F on N's site with added H near the interface of Al2O3 on GaN(0001), 4.7 Å into the GaN from its (0001) gallium-face interface with Al2O3 (interface 1) by DFT-HSE06 (remark: one site in one model; its depth differs with its charge; not checked against measurements) -> energy gained by binding H, relative to interstitial H 5.1 Å into GaN, for E_F at the GaN valence-band edge -0.39 eV